Simulation summary

Within HSE06, a Li-on-Be substitution (Li_Be) in wurtzite beryllium monoxide (space group P6₃mc) (charge -1) is found to have a shortest Li–O distance around Li (×3) of 1.79 Å, a Li–O stretching force constant for the 3 nearest O neighbors of 5.5 eV/Å², a d(Li–O) for the 4th nearest O atom of 1.81 Å and a k_stretch(Li–O) for the 4th nearest O of 4.6 eV/Å².

Within HSE06, a Li-on-In substitution (Li_In) in IGZO (space group R3m) (ordered model, charge -2) is found to have a shortest Li–O distance around Li (×3) of 2.25 Å and a 4th to 6th shortest Li–O interatomic distance of 2.28 Å.

Interstitial Li in bixbyite In2O3 (space group Ia-3) (charge +1) was studied in HSE06, where its shortest Li–O distance around Li (×2) equals 1.82 Å, its Li–O stretching force constant for the 2 nearest O neighbors equals 4.6 eV/Å², its distance from Li to each of its 3rd to 4th closest O neighbors equals 2.06 Å, its Li–O stretching force constant for the 3rd to 4th nearest O atoms equals 0.2 eV/Å², its distance between Li and its nearest In neighbour equals 2.53 Å and its radial force constant of the shortest Li–In pair equals 3.5 eV/Å².